Simulation summary

Sc2InS4 (space group No. 227); r²SCAN; mean on site force constant (Sc) 112 N/m; mean on site force constant (In) 121 N/m; mean on site force constant (S) 108 N/m
ScIr3B4 (space group No. 176); r²SCAN; mean on site force constant (Sc) 191 N/m; mean on site force constant (Ir) 297 N/m; mean on site force constant (B) 186 N/m
α-zirconium oxyphosphate; r²SCAN; mean on site force constant (Zr) 389 N/m; mean on site force constant (P) 1011 N/m; mean on site force constant (O) 339 N/m
Ti4O7 (space group P1); r2SCAN+U; mean on site force constant (Ti) 292 N/m; mean on site force constant (O) 194 N/m
Sm3(BO3)S3 (space group No. 2); r²SCAN; mean on site force constant (Sm) 159 N/m; mean on site force constant (B) 614 N/m; mean on site force constant (O) 306 N/m; mean on site force constant (S) 111 N/m
BaSnV2O8 (space group No. 147); r²SCAN; mean on site force constant (Ba) 62 N/m; mean on site force constant (Sn) 429 N/m; mean on site force constant (V) 823 N/m; mean on site force constant (O) 254 N/m
PdF5 (space group No. 15); r2SCAN+rVV10; mean on site force constant (Pd) 782 N/m; mean on site force constant (F) 162 N/m
BaB2S4 (space group No. 14); r²SCAN; mean on site force constant (Ba) 64 N/m; mean on site force constant (B) 241 N/m; mean on site force constant (S) 188 N/m
Bi4Te3S3 (space group No. 160); r2SCAN+rVV10; mean on site force constant (Bi) 86 N/m; mean on site force constant (Te) 86 N/m; mean on site force constant (S) 59 N/m
La3Ni (space group No. 62); r²SCAN; mean on site force constant (La) 44 N/m; mean on site force constant (Ni) 30 N/m
MnV(PO4)2F2 (space group No. 2); r2SCAN+U; mean on site force constant (Mn) 333 N/m; mean on site force constant (V) 519 N/m; mean on site force constant (P) 927 N/m; mean on site force constant (O) 350 N/m; mean on site force constant (F) 141 N/m
α-AgVO3 (space group C2/c); r²SCAN; mean on site force constant (Ag) 64 N/m; mean on site force constant (V) 722 N/m; mean on site force constant (O) 229 N/m
NiSi2 (nickel disilicide) (space group No. 64); r²SCAN; mean on site force constant (Ni) 183 N/m; mean on site force constant (Si) 154 N/m
scheelite-type yttrium arsenate (space group No. 88); r²SCAN; mean on site force constant (Y) 216 N/m; mean on site force constant (As) 748 N/m; mean on site force constant (O) 266 N/m
Ta2O5 (tantala) (space group No. 55); r²SCAN; mean on site force constant (Ta) 671 N/m; mean on site force constant (O) 261 N/m
CsC2N5 (space group C2/c); r²SCAN; mean on site force constant (Cs) 29 N/m; mean on site force constant (C) 841 N/m; mean on site force constant (N) 580 N/m